First-principles data

ordered ZnSe<sub>0.375</sub>Te<sub>0.625</sub> [Cm], neutral tellurium vacancy (site 5 of 5), 32 atoms per supercell, pure elements as reference / AM05 (remark: doubtful: it includes the strain energy of another functional's geometry) / defect formation energy: 3.01 eV
PtNb2S4Se2 [C2/m], neutral Nb vacancy, 27-atom cell, from the pure elements / rVV10 / defect formation energy: 5.84 eV
Ga7As2Sb5 [Cm], neutral Sb-on-Ga antisite (site 6 of 7), 42-atom cell, from the pure elements / MS-PBEl (remark: doubtful: it includes the strain energy of another functional's geometry) / defect formation energy: 1.55 eV
MgHf<sub>3</sub>Pd<sub>4</sub> [P4/mmm], neutral hafnium antisite on the palladium site, 32 atoms per supercell, pure elements as reference / MACE-MPA-0 (machine-learned potential) / defect formation energy: 1.90 eV